Simulation summary

compound & symmetry & case & functional & remark & result \\
\hline
low-density amorphous InGaZnO4 (4.75 g/cm³) & - & O atom (bonded to 2 Ga and 1 Zn; 3.14 Å from the defect) at an O vacancy (charge 0; the missing O was bonded to 1 In, 1 Ga and 1 Zn; nearest metals In at 1.5 Å, Zn at 1.7 Å, Ga at 2.7 Å, Zn at 2.9 Å and Zn at 3.5 Å) & LAK on r2SCAN geometries & such values missed their lab check; a learned potential made the glass; includes a lasting rearrangement of the glass & quadrupole coupling C_Q of ¹⁷O 4.39 MHz \\
α-quartz SiO2 & P3221 & N on O's site next to interstitial F, in its lowest form at each charge & hybrid DFT (HSE06) & the supercell may bias an open shell's anisotropy; not checked against measurements & slope of the formation energy with tensile biaxial strain in the (001) plane (charge -1, Fermi level at the valence band top) -125 meV/%; slope of the formation energy with tensile strain under uniaxial stress along [100] (charge -1, Fermi level at the valence band top, minimum over orientations) -84 meV/%; slope of the formation energy with tensile strain under uniaxial stress along [100] (charge -1, Fermi level at the valence band top, maximum over orientations) -48 meV/% \\